r2SCAN+rVV10 predicts that KBiP2Se6 [P2_1] has an E_above_hull of 0.0 meV atom⁻¹, a cohesive energy per atom of 3.17 eV atom⁻¹, a calculated density of 4.82 g/cc and a SOC-corrected formation energy of -0.464 eV atom⁻¹.
r2SCAN meta-GGA gives ScAlIrO6 [P-31c] a bulk modulus of 187 GPa.
r2SCAN meta-GGA gives Zr6ZnAl [P4/mmm] an absorption cross section per particle volume (C_abs/V) for a small sphere immersed in water, 400 to 700 nm of 14 μm²/μm³ and an absorption cross section per particle volume (C_abs/V) for a small sphere immersed in water, 700 to 1350 nm of 3.9 μm²/μm³.
r2SCAN+U gives GdV2O4 [C2] a single-crystal elastic constant C11 of 302 GPa, a single-crystal elastic constant C12 of 108 GPa, a single-crystal elastic constant C13 of 177 GPa, a single-crystal elastic constant C22 of 224 GPa, a single-crystal elastic constant C23 of 104 GPa and a single-crystal elastic constant C33 of 303 GPa.
r2SCAN+rVV10 gives AgBi2GeTe4 [P2/m] a tellurium 5p density of states at the Fermi energy per eV per tellurium atom of 0.16.
r2SCAN+U gives AuNp(PO4)2 [P-1] a Bader volume averaged over Au sites of 32.5 Å^3, a Bader volume averaged over Np sites of 15.4 Å^3, a Bader volume averaged over P sites of 2.9 Å^3 and a Bader volume averaged over O sites of 16.9 Å^3.
r2SCAN meta-GGA predicts that Zr3PdGa3 [C2/m] has a zirconium 4d density of states at the Fermi energy per eV per zirconium atom of 0.94, a palladium 4d density of states at the Fermi energy per eV per palladium atom of 0.26, a gallium 4s density of states at the Fermi energy per eV per gallium atom of 0.012 and a gallium 4p density of states at the Fermi energy per eV per gallium atom of 0.21.
r2SCAN+rVV10 gives La8As3PS4 [R-3m] an absorption cross section per particle volume (C_abs/V) for a small sphere immersed in water, 400 to 700 nm of 9.4 μm²/μm³ and an absorption cross section per particle volume (C_abs/V) for a small sphere immersed in water, 700 to 1350 nm of 24 μm²/μm³.
r2SCAN meta-GGA gives Zr2Au [C2/m] a bare Drude plasma energy of 3.29 eV, a lowest bare plasma energy over all polarisations of 3.00 eV, a lowest-energy plasmon of 13.61 eV, a LSPR quality factor −ε′/ε″ (λ = 633 nm) of 0.08, a solar absorptance of an opaque sample of 41 % and a light transmittance τ_v of a 10 nm layer of 22 %.
r2SCAN meta-GGA gives Ni6Pt5 [P1] a single-crystal elastic constant C44 of 102 GPa, a single-crystal elastic constant C55 of 89.4 GPa, a single-crystal elastic constant C66 of 84.3 GPa, a single-crystal elastic constant C14 of -17.9 GPa, a single-crystal elastic constant C15 of -21.7 GPa and a single-crystal elastic constant C16 of -17.7 GPa.
r2SCAN meta-GGA predicts that Sr3Ca [Pmmm] has a single-crystal elastic constant C11 of 25.0 GPa, a single-crystal elastic constant C12 of 12.1 GPa, a single-crystal elastic constant C13 of 2.9 GPa, a single-crystal elastic constant C22 of 15.4 GPa, a single-crystal elastic constant C23 of 11.2 GPa and a single-crystal elastic constant C33 of 23.6 GPa.
r2SCAN+rVV10 predicts that C14H12N2O2 [Pc] has a K/G of 2.81, a P-wave velocity V_P of 3.47 km/s, a transverse speed of sound of 1.70 km/s, an average speed of sound of 1.91 km/s, a θ_D of 270 K and a lower limit of lattice thermal conductivity of 0.86 W/m·K.
r2SCAN meta-GGA predicts that Rb3(O2)2F [Immm] has a hole effective mass along the b axis of 4.4 mₑ, a hole effective mass along the a axis of 16 mₑ and an effective hole mass along the crystallographic c axis of 22 mₑ.
r2SCAN meta-GGA predicts that Ag3Zn2Ga2 [C2/m] has an ω_p of 7.76 eV, a Fermi velocity v_F (rms) of 11.5 ×10⁵ m/s, a ρ_0 × λ of 9.84 ×10⁻¹⁶ Ω m², a minimum plasma frequency of 6.99 eV, an ω_p,max of 8.21 eV and a product of resistivity and electron mean free path along the most favourable axis of 8.83 ×10⁻¹⁶ Ω m².
HSE06 hybrid DFT gives K2Cu(SO4)Cl2 [Pnma] a theoretical E_g of 3.44 eV.
r2SCAN+rVV10 gives C26H34N2O4 [P-1] an electron occupation of the 2p subshell per nitrogen atom of 3.2 and an occupied N 2p band center relative to the valence band maximum of -4.99 eV.
r2SCAN meta-GGA gives La4Rh3Au [Pmm2] an imaginary part of the dielectric constant due to interband transitions at 0.5 eV of 47, an imaginary part of the dielectric constant due to interband transitions at 0.75 eV of 32, an imaginary part of the dielectric constant due to interband transitions at 1 eV of 25, an imaginary part of the dielectric constant due to interband transitions at 1.25 eV of 25, an imaginary part of the dielectric constant due to interband transitions at 1.5 eV of 24 and an imaginary part of the dielectric constant due to interband transitions at 2 eV of 23.
r2SCAN meta-GGA gives τ-manganese aluminum [P4/mmm] a maximum spin moment within an atomic sphere of 3.16 Bohr magnetons. As measured, MnAl (τ, P4/mmm) has an ordered moment of 1.94 μB (for Mn).
r2SCAN meta-GGA gives CuPtSbS3 [P2_12_12_1] a main component V_zz of the EFG tensor at Cu of 1.84 ×10²¹ V/m², a copper electric field gradient (EFG) asymmetry parameter of 0.37, a modulus of the copper nuclear quadrupole coupling e²Qq/h of 9.80 MHz, a highest-frequency Cu NQR line of 5.01 MHz, a main component V_zz of the EFG tensor at Sb of -21.3 ×10²¹ V/m² and an antimony electric field gradient (EFG) asymmetry parameter of 0.51.
r2SCAN meta-GGA predicts that HfTi2C [R-3m] has a Bader volume averaged over Hf sites of 25.8 Å^3, a Bader volume averaged over Ti sites of 11.2 Å^3 and a Bader volume averaged over C sites of 13.3 Å^3.
r2SCAN meta-GGA gives Ni8Pt2Ge [C2/m] a nickel 3d density of states at the Fermi energy per eV per nickel atom of 1.09, a platinum 5d density of states at the Fermi energy per eV per platinum atom of 0.64, a germanium 4s density of states at the Fermi energy per eV per germanium atom of 0.076 and a germanium 4p density of states at the Fermi energy per eV per germanium atom of 0.23.
r2SCAN+rVV10 shifted to the HSE06 gap gives SrRe2O8 [P-3m1] an optical absorption edge at 1 μm⁻¹ (direct transitions only) of 5.51 eV, a theoretical optical absorption onset relative to E_g of 0.00 eV, an optical absorption edge at 10 μm⁻¹ (direct transitions only) of 5.65 eV, a direct optical absorption coefficient α at λ = 589 nm of 0.00 per μm and a theoretical maximum power conversion efficiency of a 0.5 μm thick solar cell from direct absorption of 0.0 %.
r2SCAN+rVV10 shifted to the HSE06 gap predicts that CsKLi2Te2 [P4mm] has an optical absorption edge at 1 μm⁻¹ (direct transitions only) of 3.11 eV, a theoretical optical absorption onset relative to E_g of 0.12 eV, an optical absorption edge at 10 μm⁻¹ (direct transitions only) of 3.60 eV, a direct optical absorption coefficient α at λ = 589 nm of 0.00 per μm and a theoretical maximum power conversion efficiency of a 0.5 μm thick solar cell from direct absorption of 3.2 %.
r2SCAN+rVV10 predicts that C11H15Cl2N2O3Re [P2_1] has a mean Bader charge on nitrogen atoms of -1.22 e, a mean Bader charge on hydrogen atoms of 0.09 e, a mean Bader charge on rhenium atoms of 2.22 e, a mean Bader charge on carbon atoms of 0.30 e, a mean Bader charge on oxygen atoms of -1.08 e and a mean Bader charge on chlorine atoms of -0.58 e.
r2SCAN+U+rVV10 predicts that C5H12MnN2O9 [P-1] has a single-crystal elastic constant C44 of 18.4 GPa, a single-crystal elastic constant C55 of 7.3 GPa, a single-crystal elastic constant C66 of 11.5 GPa, a single-crystal elastic constant C14 of -0.5 GPa, a single-crystal elastic constant C15 of 6.4 GPa and a single-crystal elastic constant C16 of 9.0 GPa.
r2SCAN meta-GGA gives strontium boride [Pm-3m] a Re(ε) at 633 nm of 11 and an imaginary dielectric function ε_2(633 nm) of 0.17.
r2SCAN meta-GGA gives HfZnGe2 [P4/nmm] a Zn–Ge nearest-neighbor distance of 2.62 Å, a d_NN(Ge–Ge) of 2.68 Å and a Hf–Ge nearest-neighbor distance of 2.78 Å.
r2SCAN shifted to the HSE06 gap predicts that Y2HgO4 [C2/m] has an optical absorption edge at 1 μm⁻¹ (direct transitions only) of 3.95 eV, a theoretical optical absorption onset relative to E_g of 0.24 eV, an optical absorption edge at 10 μm⁻¹ (direct transitions only) of 4.56 eV, a direct optical absorption coefficient α at λ = 589 nm of 0.00 per μm and a theoretical maximum power conversion efficiency of a 0.5 μm thick solar cell from direct absorption of 0.1 %.
HSE06 hybrid DFT gives Cs3PuO4(OH)2·H2O [P2_1/c] a theoretical E_g (direct) of 3.86 eV.
r2SCAN meta-GGA gives Ta3VRu [C2/m] a magnetic moment of 0.00 μB/atom.
r2SCAN meta-GGA predicts that LaY2Si6 [P6/mmm] has a g(E_F) of 0.65 per eV per atom.
r2SCAN meta-GGA predicts that LaPtAg2 [Cmcm] has an ω_p of 3.78 eV, a Fermi velocity v_F (rms) of 5.63 ×10⁵ m/s, a ρ_0 × λ of 20.7 ×10⁻¹⁶ Ω m², a minimum plasma frequency of 2.27 eV, an ω_p,max of 4.71 eV and a product of resistivity and electron mean free path along the most favourable axis of 14.6 ×10⁻¹⁶ Ω m².